DFT results

- amorphous mixed oxide of indium, gallium and zinc in the atomic proportions 3:1:1, In atom (bonded to 6 O; 3.11 Å from the defect) at interstitial H (charge -1; as a hydroxyl; nearest metals Ga at 2.4 Å, In at 2.5 Å, In at 2.6 Å, Ga at 2.9 Å and In at 3.1 Å): r2SCAN (remark: not checked against measurements; a learned potential made the glass; it may ionize in a larger cell; metals trap two of the electrons, and in HSE06 such forms are almost never as stable as charge +1; includes a lasting rearrangement of the glass; without the cell's charged background, about 0.2 eV higher per unit of positive charge; with the core hole its sign may differ) initial-state In 1s binding-energy shift (relative to its element's mean in the defect-free film) 0.17 eV, initial-state In 1s binding-energy shift (relative to the same atom without the defect) 0.23 eV